First-principles data

We ran AM05 on the (010) face of Sn2Ag2Ba3 (C2/m, monoclinic) (7.4 Å film) and found that its electronic DOS in a window of about ±0.2 eV centered on the Fermi energy is 0.609 states/eV per atom.
When a neutral Al-on-Fe antisite (13-fold site) in Fe6Al2B (P-62m) (27-atom cell, from the pure elements) is calculated with r2SCAN+rVV10, the defect formation enthalpy ΔHf is 0.3 eV.
We ran LDA on Br substituting for Te in Y10In3Te3 (P-62m) (1 in 6) (remark: doubtful: it includes the strain energy of another functional's geometry) and found that its substitution energy E_sub is 0.7 eV.
We ran HSE06 on a neutral vacant rhodium site in InNiRhZr (F-43m, cubic) (32-atom cell) and found that its electronic DOS in a window of about ±0.4 eV centered on the Fermi energy is 0.564 states/eV per atom.
When a substitutional silver atom in hcp iron (P63/mmc, hexagonal) (1 in 36) is calculated with r²SCAN, the substitution energy E_sub is -16.2 eV.
We ran r²SCAN on RuK2F2Cl4 (C2/m, monoclinic) and found that its highest spin magnetic moment among all atomic sites is 1.298 μB.
We ran MEAM (force field) on Pt5Ni (P-62m) and found that its V/N is 14 Å³ per atom.
When Pb6AuNi3 (C2/m, monoclinic) is calculated with PBEsol, the electronic DOS in a window of about ±0.4 eV centered on the Fermi energy is 0.500 states/eV per atom.
When lithium replacing copper in Cu2Pt7 (P-31m, trigonal) (1 in 6) is calculated with r²SCAN, the electronic DOS in a window of about ±0.4 eV centered on the Fermi energy is 0.959 states/eV per atom.
When TiSiO4 (titanium orthosilicate) (P-421m, tetragonal) is calculated with HSE06, the V/N is 9 Å³ per atom.
We ran r²SCAN on Ti5Ru6As (Immm) and found that its electronic DOS in a window of about ±0.4 eV centered on the Fermi energy is 0.530 states/eV per atom.
We ran PBEsol on germanium replacing silicon in Al3IrHf3Si2 (P31m, trigonal) (1 in 6) and found that its electronic DOS in a window of about ±0.4 eV centered on the Fermi energy is 0.574 states/eV per atom.